{"compound": "Ni₃₄Re₃O₄₀", "space_group": "I4/mmm, tetragonal", "method": "r2SCAN+U", "crystallographic density D_x [g/cm³]": 7.14, "energy relative to the most stable decomposition products [meV/atom]": 70}
{"compound": "La₄Ir", "space_group": "I4₁/amd, tetragonal", "method": "optB86b-vdW", "crystallographic density D_x [g/cm³]": 7.43, "energy relative to the most stable decomposition products [meV/atom]": 47, "DOS(E_F) [per eV per atom]": 1.29}
{"compound": "pyrite iridium dioxide", "expt.": "IrO2 (tetragonal, P42/mnm): density = 11.7 g/cm³ (298 K), cohesive energy = 4.6736 eV per atom (0 K)", "method": "r²SCAN", "crystallographic density D_x [g/cm³]": 12.78, "energy relative to the most stable decomposition products [meV/atom]": 82, "atomization energy per atom [eV/atom]": 5.14, "DOS(E_F) [per eV per atom]": 0.48}
{"compound": "Ga₂AlN₃", "space_group": "Cmc2₁, orthorhombic", "method": "r2SCAN+rVV10", "crystallographic density D_x [g/cm³]": 5.24, "energy relative to the most stable decomposition products [meV/atom]": 1, "atomization energy per atom [eV/atom]": 5.05}
{"compound": "BaSrMgP₂", "space_group": "Cmc2₁, orthorhombic", "method": "r2SCAN+rVV10", "crystallographic density D_x [g/cm³]": 3.66, "energy relative to the most stable decomposition products [meV/atom]": 49, "atomization energy per atom [eV/atom]": 3.82}
{"compound": "Sc₆Se₂S", "space_group": "P2₁/c, monoclinic", "method": "r²SCAN", "crystallographic density D_x [g/cm³]": 4.06, "energy relative to the most stable decomposition products [meV/atom]": 64, "atomization energy per atom [eV/atom]": 4.82, "DOS(E_F) [per eV per atom]": 0.69}
{"compound": "potassium aurate(III)", "space_group": "Pmmm, orthorhombic", "expt.": "density = 7.06 g/cm³ (X-ray powder diffraction)", "method": "r²SCAN", "crystallographic density D_x [g/cm³]": 7.01, "energy relative to the most stable decomposition products [meV/atom]": 7, "atomization energy per atom [eV/atom]": 3.37}
{"compound": "LaYCu10", "space_group": "Pmmm", "method": "r²SCAN", "crystallographic density D_x [g/cm³]": 7.95, "energy relative to the most stable decomposition products [meV/atom]": -2, "atomization energy per atom [eV/atom]": 4.08, "DOS(E_F) [per eV per atom]": 0.52}
{"compound": "V₅Cr", "space_group": "Cmmm, orthorhombic", "method": "revTPSS", "crystallographic density D_x [g/cm³]": 6.66, "DOS(E_F) [per eV per atom]": 1.48}
{"compound": "LiSb₄Te₇", "space_group": "Cm, monoclinic", "system": "non-spin-polarized", "method": "r2SCAN+rVV10", "crystallographic density D_x [g/cm³]": 6.22, "atomization energy per atom [eV/atom]": 2.70, "DOS(E_F) [per eV per atom]": 0.33}
{"compound": "lithium titanosilicate", "space_group": "Pnma, orthorhombic", "method": "r²SCAN", "crystallographic density D_x [g/cm³]": 3.10, "energy relative to the most stable decomposition products [meV/atom]": -17, "atomization energy per atom [eV/atom]": 5.92}
{"compound": "Sr5Bi2Te2S6", "space_group": "P-3m1", "method": "r²SCAN", "crystallographic density D_x [g/cm³]": 4.88, "energy relative to the most stable decomposition products [meV/atom]": 8, "atomization energy per atom [eV/atom]": 4.13}
{"compound": "BiSc₃Te₂", "space_group": "Immm, orthorhombic", "method": "r2SCAN+D4", "crystallographic density D_x [g/cm³]": 6.45, "energy relative to the most stable decomposition products [meV/atom]": 52, "DOS(E_F) [per eV per atom]": 0.62}
{"compound": "AgZn₂GaSe₄", "space_group": "I-42m, tetragonal", "method": "r²SCAN", "crystallographic density D_x [g/cm³]": 5.45, "energy relative to the most stable decomposition products [meV/atom]": 9, "atomization energy per atom [eV/atom]": 3.03}
{"compound": "MnPd₂Cu₅", "space_group": "Pbam, orthorhombic", "method": "OFR2", "crystallographic density D_x [g/cm³]": 9.72, "DOS(E_F) [per eV per atom]": 0.28}
{"compound": "Ca₃Au₂Zn₂P₄", "space_group": "P-3m1, trigonal", "method": "r²SCAN", "crystallographic density D_x [g/cm³]": 5.74, "energy relative to the most stable decomposition products [meV/atom]": 21, "atomization energy per atom [eV/atom]": 3.61, "DOS(E_F) [per eV per atom]": 0.07}